Computed values

When a neutral Ti vacancy (site 3 of 4) in Ti9ZnIn2 (space group P4/mmm) (24-atom cell) is calculated with DFT-r2SCAN, the average DOS within approximately ±0.4 eV of the Fermi level is 1.181 states/eV per atom.
When In replacing B (InB) (site 2 of 2) in Al2B3N5 (space group I-4m2) (16.7% In substitution) is calculated with B3PW91, the calculated largest energy gap near the Fermi level is 4.148 eV and the calculated HOMO-LUMO energy gap ΔEHL is 4.148 eV.
When a neutral Y self-interstitial (Y_i) in YLaPS (space group R3m) (52-site supercell, all Δμ = 0 relative to the elemental phases) is calculated with DFT-PBEsol, the formation energy is 4.48 eV.
We ran MACE-MPA-0 (machine-learned potential) on intermetallic TiRu2RhAl2 (space group P4mm) and found that its volume per atom is 13.9 A^3/atom.